DFT results

amorphous InGaZnO4 (a-InGaZnO4), O atom (bonded to 3 In and 1 Ga; 3.37 Å from the defect) at an O vacancy holding one H (charge +1; as H on metal; the missing O was bonded to 3 In and 1 Ga; nearest metals In at 2.1 Å, In at 2.2 Å, Ga at 2.3 Å, In at 2.3 Å and Ga at 3.3 Å) by r2SCAN (remark: such values missed their lab check; a learned potential made the glass) => quadrupole coupling C_Q of ¹⁷O -2.04 MHz, field-gradient asymmetry η 0.65